LiBaInCl$_{6}$ in P312; r2SCAN+SOC (remark: doubtful); hole mass (harmonic mean over directions) 4.724 m_e
Cr$_{2}$Co in I4/mmm, Al$_\text{Co}$, 1 in 9; HSE06; density of states within about 0.4 eV of the Fermi level 0.452 states/eV per atom
Y$_{2}$NiF$_{8}$(001) slab in C2/m, 8.6 Å film; r2SCAN+rVV10; surface energy 0.92 J/m2
CaLa$_{2}$Pd(001) slab in Pnma, 9.6 Å film; PBEsol; density of states within about 0.2 eV of the Fermi level 1.341 states/eV per atom
Cr3Si-type Mo$_{3}$Sn, Lu$_\text{Mo}$, 1 in 24; r2SCAN; substitution energy -0.06 eV
CrRh$_{3}$, (100)-oriented slab, about 8 Å thick, with Ga for the outermost Cr; r2SCAN; density of states within about 0.2 eV of the Fermi level 1.041 states/eV per atom; spin polarisation near the Fermi level 31.89 %; largest spin moment on one atom 2.519 μB
CaMnSb2 in P4/nmm, (101) surface, 4.0 Å film; TM (remark: not the ground state); magnetic moment 0.91 μB/atom
LaY$_{2}$AlC in P2/m; HSEsol; density of states within about 0.4 eV of the Fermi level 0.329 states/eV per atom